With PBE0-D3(BJ)//ωB97X-D3(BJ), we obtain for the SiHClBr + Br⁺ + 2e⁻ channel in the electron ionization of gas-phase SiHClBr2 (remark: not checked against measurements) a thermodynamic threshold (T = 0 K) of 15.60 eV.

With ωB97M-V/SMD//B3LYP-D4 with no outer waters, we obtain for the [Zn(C3H6NO2)(H2O)4]⁺ cation in water (octahedral, singlet, ligand bound by 1 amine N and 1 carboxyl O; ligand, in any protonation state: L-alaninate) a highest occupied MO energy of -9.900 eV, a lowest unoccupied molecular orbital (LUMO) energy (state may be diffuse) of 0.425 eV, an implicit-solvent free energy of solvation of -423.0 kJ/mol and a dipole moment relative to the centre of mass of 19.79 D.

With r2SCAN+rVV10, we obtain for the reaction Ti-O + H2O → Ti-OH + H-O of one molecule with one Ti-O bond in glassy SrTiO3 (for one 1.83 Å bond taken as typical, with O (coordinated to 2 Ti and 2 Sr, at 90°, 94° and 129° to the bond) displaced from the attacked Ti (5-fold coordinated by O)) (remark: a learned potential made the glass; other bonds change too) a ZPE(pre-reaction complex) − ZPE(free molecule) − ZPE(empty glass) of 0.11 eV.

With GGA-PBEsol, we obtain for the band of the bend of CH bonded to two C and Hf (mixed with the C-C stretch of CH bonded to two C and Hf; the 4th highest in wavenumber of 6 such; 2 modes per cell) at the reacting site after the step O-H* + HfCp(NMe2)3 → O-Hf(C5H5)(NMe2)2* + HNMe2 on alpha-cristobalite SiO2 (101) surface carrying 4.9 × 10¹⁴ single silanols/cm² (lateral cell size 1.6 nm²) (remark: such values missed their lab check in r2SCAN+rVV10; the product may have lower forms) an intensity-weighted band centre (harmonic) of 1007 cm-1.

Calculations on the clean Cu(110) surface after uptake of 8.4 S atoms/nm² (lateral cell area of 0.72 nm²) with r2SCAN+rVV10 (remark: a rebuilt layer, which a real surface needn't reach) yield a ⟨q_Bader⟩, added S, CN_Cu = 4 of -0.68 e and an average S–Cu distance for added S with 4 bonded Cu neighbours of 2.263 angstrom.

Calculations on the CF3C + N⁺ + 2e⁻ channel in the electron ionization of gas-phase CF3CN (parent molecule: trifluoroacetonitrile) with r2SCAN-D4//ωB97X-D3(BJ) yield a thermodynamic threshold (T = 0 K) of 23.84 eV.

Calculations on the sublimation Al2(C7H16NO2)2(Me)4(s) → Al2(C7H16NO2)2(Me)4(g) (C7H16NO2 has SMILES COCCNCC(C)(C)[O-]) (molecular crystal, sp. gr. P-1, Z(primitive) = 2) with PBE0-D4//rev-vdW-DF2 (remark: the same calculation in rev-vdW-DF2 missed its lab check on differences between like compounds) yield a magnitude of the static lattice energy (vibrations neglected) of 124.9 kJ/mol, a ΔH_sub(298 K) estimated as ΔE_static − 2RT of 119.9 kJ/mol and a static sublimation energy (D4 dispersion term only) of 133.7 kJ/mol.

With r2SCAN+rVV10//rev-vdW-DF2, we obtain for the reaction CO* → C* + O* on Al-terminated θ-CuAl2(001) precovered with 10.9 O per nm² (simulation cell of 1.46 nm² in the surface plane) (remark: the same calculation in rev-vdW-DF2 missed its lab check on clean surfaces' barriers; the surface itself rearranges; the layer rearranges into a higher form than its reference, and a lower one may exist; an adsorbed state may be short-lived; the layer has a lower arrangement that the search missed; the saddle has no imaginary mode on a rigid slab; may include a further rebuilding of the surface; the saddle is mainly another motion than the bond's breaking) an activation energy from the adsorbed reactant of 0.52 eV.

Calculations on HfO2 in the tetragonal P42/nmc structure with Al replacing 6.25% of the cations, charge-balanced by vacancies on 1.56% of the O sites (coherent with the (001) plane of the polar phase at -3% biaxial strain, in its own most stable orientation, one SQS supercell (Hf30Al2O63)) with r2SCAN+rVV10 (remark: not checked against measurements; the tetragonal cell is distorted, and is tetragonal only on average) yield an ε∞ (mean) of 4.63.

With rev-vdW-DF2, we obtain for a bilayer of α-In2Se3 (fourfold side down) on α-In2Se3 (fourfold side up) in AcBbA AbBcA stacking (under a normal load of 0.5 GPa, stacking sequence read from the bottom, uppercase = anion) (remark: not checked against measurements; a layer's own planes slip at some shifts, so it may keep its form only by symmetry; sensitive to the choice of valence shells) an energy (enthalpy) relative to AcBbA BcCaB stacking of 127.87 meV per unit cell and an interlayer separation measured between the facing planes of atoms of 3.709 angstrom.

With HISS, we obtain for an O vacancy near the interface of HfO2/SiO2 on Si(110) (2.5 Å into the amorphous SiO2 from interface 1, the upper (110) face of Si against SiO2, at a site bonded to 2 Si, Fermi level at the VBM of Si, against O2 molecules) (remark: one site in one model; not converged with the cell's size; not checked against measurements) a formation energy (q = +2) of 4.91 eV and a formation energy (q = +1) of 6.48 eV.

With r2SCAN meta-GGA, we obtain for tetragonal Mg [I4/mmm, tetragonal] (remark: not checked against measurements; in this method it relaxed into a higher symmetry; the lattice has imaginary phonons at 295 K in one or more functionals) a Mg s-orbital share of the PDOS at EF of 33 %, a Mg p-state weight in the summed PDOS at EF of 66 % and a Mg d-orbital share of the PDOS at EF of 1 %.

With ωB97M-V//r2SCAN+rVV10, we obtain for the reaction Cl* → Cl(g) (desorption of a radical) at a surface Al atom on otherwise H-capped (2×2) AlN(0001) bearing adatoms of nitrogen (1.00 nm² slab cell) (remark: not checked against measurements) an energy cost of desorption of 5.95 eV.

Calculations on an In atom (bonded to 5 O and 1 H; to 6 O without the defect; 1.93 Å from the defect) at an O vacancy holding two H (charge 0; as two H on metals; the missing O was bonded to 2 In, 1 Ga and 1 Zn; nearest metals Ga at 2.2 Å, Zn at 2.2 Å, In at 2.2 Å, In at 2.3 Å and In at 3.6 Å) in amorphous indium gallium zinc oxide with an atomic ratio of In:Ga:Zn = 10:1:1 with r2SCAN meta-GGA (remark: such values missed their lab check, which had only other elements; a learned potential made the glass) yield a C_Q(¹¹⁵In) of -137 MHz and an electric field gradient asymmetry parameter of 0.70.

With ωB97M-V//ωB97X-D3(BJ), we obtain for gaseous TaF(OH) (name: fluoro(hydroxo)tantalum) (remark: a ground state's spin is unsure) a Ta(5d) character of the hole left by vertical ionisation of 97 % and a r_rms (ionized orbital, vertical ionization) of 1.3 angstrom.

With HSE06 hybrid DFT, we obtain for a Gd substitutional on In (GdIn) in monoclinic ordered In0.125Al0.875N [Cm, monoclinic] (ordered compound, μi set to the pure elements) (remark: the guest's 4f shell is frozen; not checked against measurements) a midgap formation energy of -1.57 eV, a thermodynamically stable charge state at EF = E_VBM + Eg/2 of 0.00 e, a charge-state +1 formation energy (EF at the VB maximum) of -1.95 eV and a charge-state 0 formation energy (EF at the VB maximum) of -1.57 eV.

Calculations on an O atom (bonded to 1 In, 1 Ga and 2 Zn; 3.18 Å from the defect) at an O vacancy holding two H (charge +2; as one H on metal and a hydroxyl; the missing O was bonded to 2 In and 2 Zn; nearest metals Zn at 1.7 Å, Zn at 1.9 Å, In at 2.9 Å, In at 3.4 Å and Ga at 3.5 Å) in InGaZnO4 (amorphous, quench rate = 270 K/ps) with LAK on r2SCAN geometries (remark: such values missed their lab check; a learned potential made the glass; includes a lasting rearrangement of the glass) yield a C_Q (e²qQ/h) of ¹⁷O of 2.06 MHz.

With r2SCAN meta-GGA, we obtain for polar orthorhombic (Pca21) HfO2 with 12.5% Si on the cation sites, the dopants filling adjacent cation planes in turn, normal to the a axis (supercell of Hf28Si4O64, σij = 0 for all components) (remark: not checked against measurements) an ε∞ (mean) of 4.58.

With ωB97M-V//r2SCAN+rVV10, we obtain for the reaction Y* + 3 F* + 3 Hhfac(g) → Y vacancy + Y(hfac)3(g) + 3 HF(g) at a top Y atom (originally bonded to 3 O and 3 F) on fluorinated (111) facet of bixbyite Y2O3 carrying 3.1 F per square nanometre (lateral cell area of 1.94 nm²) (remark: r2SCAN+rVV10 missed its lab check on which materials etch) an energy of the overall reaction per atom removed of 7.01 eV.

With LAK on r2SCAN geometries, we obtain for Si-doped InP (F-43m, 7.3×10²⁰ cm⁻³, 3.7% of P sites substituted) (periodic impurity array (q = 0), undoped r2SCAN+rVV10 latt. params., w/o SOC) (remark: the same calculation in HSE06 missed its lab check) a calculated carrier-induced bandgap shift at matched hole density (undoped host, uniform neutralising background) of 0.011 eV, an increase in the absorption threshold energy on adding the same number of holes to the undoped host in jellium of 0.358 eV, a hole optical effective mass (undoped host, same hole concentration, jellium background) of 0.558 mₑ and an unscreened plasma frequency ħω_p (undoped host, same hole density, compensating jellium) of 1.34 eV.

Calculations on a polar o-phase (Pca21) ZrO2 (011) film with 8 layers of metal ions and vacuum on both sides (bulk polarization along c, 1×2 supercell, OH⁻ on the positive termination and H⁺ on the negative one, each at a coverage of 3 per 76 Å² cell) with LDA on r2SCAN+rVV10 geometries (remark: not checked against measurements) yield a polymorph energy of the bulk from which the slab was cut, measured from the monoclinic (P21/c) bulk of 40.1 meV per cation.

With r2SCAN+rVV10, we obtain for a surface Al atom (bonded to 3 O, and to N of the adsorbate; 0.1 Å above the adsorbate-free surface's top heavy atom) beside intact adsorbed NF3 on clean (0001) face of Al2O3 in the alpha phase (adsorbate coverage of 0.73 per nm²) (remark: at best metastable, as a reacted form is lower) a length of the Al–O bond of 1.70 angstrom and an interatomic distance of the Al-N bond (substrate to adsorbate) of 2.15 angstrom.

With r2SCAN+rVV10, we obtain for a C atom (bonded to 2 H and C; one of 2 alike) of gaseous 1,3-butadiene (single molecule in vacuum) a length of the C–H bond of 1.08 angstrom and a r(C-C) of 1.34 angstrom.

Calculations on an unsupported (100) film with a thickness of 2.99 nm, made of cubic Al [Fm-3m, cubic] (15 monolayers) with RPBE on rescaled r2SCAN geometries (remark: not checked against measurements) yield an E − E_bulk per atom at 0 K of 0.059 eV/atom and an excess energy per unit nominal surface area at 0 K of 0.86 J/m2.

With r2SCAN-D4//ωB97X-D3(BJ), we obtain for the gas-phase ligand exchange NbBr5 + SiH3N(CH3)2 → Nb(N(CH3)2)Br4 + SiH3Br (remark: not checked against measurements) a Δ‡H at 298 K (singlet PES, referenced to separated reactants) of 34.5 kJ/mol.

With a collision-limit estimate on ωB97M-V//PBE0-D3(BJ), we obtain for the gas-phase reaction Ca(EtCp)2 → Ca(EtCp) + EtCp (remark: not checked against measurements) a maximum possible log10 k∞ at 200 °C, k∞ in s⁻¹ of -23.4, a maximum possible log10 k∞ at 300 °C, k∞ in s⁻¹ of -15.7 and a maximum possible log10 k∞ at 400 °C, k∞ in s⁻¹ of -10.3.

With harmonic transition-state theory on r2SCAN+rVV10//rev-vdW-DF2, we obtain for dissociation of adsorbed CH2CCHCCH2 into CH2CCHCCH* and H* on Al-terminated RuAl(100) (remark: the same calculation in rev-vdW-DF2 missed its lab check on barriers) a log10 k_fwd (s⁻¹) at 200 °C of 5.0, a log10 k_fwd (s⁻¹) at 300 °C of 6.2, a log10 k_fwd (s⁻¹) at 400 °C of 7.1 and a log10 of the reverse rate constant in s⁻¹ at 300 °C, per site at unit coverages of 6.6.

With r2SCAN-D4//ωB97X-D3(BJ), we obtain for the gas-phase dissociative ionization e⁻ + Co(NMe2) → Co + NMe2⁺ + 2 e⁻ (remark: not checked against measurements; a ground state's spin is unsure; the ion is taken intact, though it has a lower isomer) a thermodynamic threshold (T = 0 K) of 10.89 eV.

With scalar-relativistic LDA, we obtain for an isolated pair of neutral Br and Pt atoms (lowest electronic state found, relative to the separate atoms) (remark: not checked against measurements; lacks spin-orbit coupling, which matters here) an interatomic potential energy U(r) at r = 1.8 Å of -0.578 eV, an interatomic potential energy U(r) at r = 2 Å of -3.550 eV and an interatomic potential energy U(r) at r = 2.2 Å of -4.220 eV.

With HSE06 on r2SCAN+rVV10 geometries, we obtain for Ce:ZrO2, tetragonal P42/nmc, 6.25% cation-site substitution, dopants ordered into adjacent cation planes in turn perpendicular to the polar-phase c axis (supercell of Zr30Ce2O64, σij = 0 for all components) (remark: not checked against measurements) an E_HOMO − E_HOMO(polar Pca2_1 phase), anion-aligned of -0.20 eV and a ΔEC relative to the polar Pca21 phase (aligned at the anions) of 0.01 eV.

Calculations on interstitial hydrogen near the interfaces of a Hf0.5Zr0.5O2/SiO2 bilayer dielectric on Si(001) (1.5 Å into the amorphous Hf0.5Zr0.5O2 from interface 3, the second interface of SiO2 with Hf0.5Zr0.5O2, bonded to 1 O at charge +1, bonded to 1 Hf at charge -1) with HSE06 hybrid DFT (remark: one site in one model; one charge is only metastable; this method missed its lab check) yield a (0/-1) charge transition level above the Si VBM of -0.61 eV, an energy from the 0/-1 defect level up to the conduction band minimum of silicon of 1.74 eV, an Et − Ev (0/-1), a-Hf0.5Zr0.5O2 of 2.65 eV, a depth of the (0/-1) defect level below the conduction band edge of amorphous Hf0.5Zr0.5O2 of 2.66 eV, an Et − Ev (0/-1), a-SiO2 of 3.25 eV and a depth of the (0/-1) defect level below the conduction band edge of amorphous SiO2 of 4.23 eV.

With ωB97M-V//ωB97X-D3(BJ), we obtain for the gas-phase dissociative ionization e⁻ + HfCpH → HfH⁺ + Cp + 2 e⁻ (remark: not checked against measurements; a ground state's spin is unsure; spin-contaminated; a structure keeps a stray imaginary mode) a thermodynamic threshold (T = 0 K) of 11.31 eV.